DFT (PBEsol) gives W_Nb (site 2 of 2) in Ti2Si3Nb2C7 [#8] (1 in 6) a substitution energy of 0.77 eV.
mBEEF gives P_As in scheelite-type LaAsO4 (1 in 10) (remark: doubtful: it includes the strain energy of another functional's geometry) a substitution energy of -3.78 eV.